Computed values

Formula; Symmetry; System; Theory; Mean of the two principal surface stresses (tension positive) [N/m]
Ti2AlC MAX phase; No. 194; (10-10) facet, Ti2Al-terminated, with 2 C beneath; r²SCAN; 2.7
CuAlCOCl4; P-1; (011) surface, ending in O (out of OCl) over C, Cl (out of OCl) and Cu; r²SCAN+rVV10; 0.0
Ba2GeSe4; P21/m; (10-1) surface, ending in Ba over Se; r²SCAN+rVV10; 0.1
TaNb2Ir; P42/mmc; (101) surface, ending in half a plane of Nb over TaNb; r²SCAN; 2.7